Calculated properties

clean TiN(100) surface, reaction [C4H9S]* + ZnEt2 → Et* + [C4H9S]ZnEt (ZnEt2 = diethylzinc) at a full inhibitor layer of butanethiol (bound by BuSH → C4H9S* + ½ H2; 5.6 per nm²), less one molecule per cell,, cell footprint 1.78 nm², gas pressure set to 10 Pa by transition-state theory on optB88-vdW//r²SCAN+rVV10 (remark: not checked against measurements; the reference layer relaxed to a lower form; with estimated vibrations) => log10 of the net rate per site in s⁻¹, ignoring competing reactions (150 °C) -9.4, log10 of the net rate per site in s⁻¹, ignoring competing reactions (250 °C) -6.7, log10 of the net rate per site in s⁻¹, ignoring competing reactions (350 °C) -4.9
monoclinic HfO2(-111) chlorinated to 2.3 Cl/nm² at terminal sites and 6.9 Cl/nm² at bridging sites, tetrakis(tert-butoxo)hafnium adsorbed, 1.31 nm² supercell by optB88-vdW//r²SCAN+rVV10 (remark: not checked against measurements; includes the strain of a crowded layer) => molecular adsorption energy (negative if bound) -1.29 eV
α-cristobalite SiO2(101) with 4.9 single silanols per nm², reaction O-H* + Hf(NEtMe)4 → O-Hf(NEtMe)3* + HNEtMe (Hf(NEtMe)4 = tetrakis(ethylmethylamido)hafnium), 1.63 nm² cell, gas at 10 Pa by transition-state theory on ωB97M-V//r²SCAN+rVV10 (remark: not checked against measurements; an upper limit) => Arrhenius activation energy of desorption of the gaseous product (250 °C) 0.79 eV, log10 of the rate constant of desorption of the gaseous product in s⁻¹ (250 °C) 11.7
(2×1) oxygen-covered W(110) surface (½ ML in threefold sites), reaction Ru(EtCp)2 → Ru(EtCp)* + EtCp* (Ru(EtCp)2 = bis(ethylcyclopentadienyl)ruthenium), cell footprint 1.13 nm², gas pressure set to 10 Pa by transition-state theory on rev-vdW-DF2//r²SCAN+rVV10 (remark: this method missed its lab check on sticking probabilities; the saddle covers only part of the step; with estimated vibrations) => log10 of the rate constant of the reaction from the adsorbed state in s⁻¹ (250 °C) 0.6
clean (111) facet of Cu, tricarbonyl(trimethylenemethane)ruthenium adsorbed on a full inhibitor layer of 1,2,4-triazole (bound by triazole → C2H2N3* + ½ H2; 5.4 per nm²), less one molecule per cell,, 1.48 nm² supercell by transition-state theory on optB88-vdW//r²SCAN+rVV10 (remark: not checked against measurements; the inhibitors move aside, over an unknown barrier; with estimated vibrations) => Arrhenius activation energy of molecular desorption (250 °C) 0.60 eV, log10 of the rate constant of molecular desorption in s⁻¹ (150 °C) 10.4, log10 of the rate constant of molecular desorption in s⁻¹ (250 °C) 11.8, log10 of the rate constant of molecular desorption in s⁻¹ (350 °C) 12.7
clean (0001) facet of Ru, reaction C6H9* + H2O → BuCCH + OH* at a full inhibitor layer of 1-hexyne (bound by BuCCH → C6H9* + ½ H2; 6.3 per nm²), cell footprint 1.57 nm², gas pressure set to 10 Pa by transition-state theory on rev-vdW-DF2//r²SCAN+rVV10 (remark: r2SCAN+rVV10 missed its lab check on layers' densities and losses; a higher saddle may lie on the way; a lower path may exist) => Arrhenius activation energy of the reaction from the adsorbed state (250 °C) 1.21 eV, log10 of the rate constant of the reaction from the adsorbed state in s⁻¹ (250 °C) -2.0, log10 of the reaction probability per collision (250 °C) -16.4
amorphous MoO3 with 4.1 OH/nm² (model of the native oxide on Mo), H2O adsorbed on a full inhibitor layer of butylphosphonic acid (bound by BuPO3H2 + OH* → PC4H10O3* + H2O; 3.4 per nm²), 1.46 nm² supercell by r²SCAN+rVV10 (remark: one patch of a glass that a learned potential made) => shortest distance from the molecule's H to the surface's O 1.91 Å, net Bader charge of the adsorbed molecule 0.01 e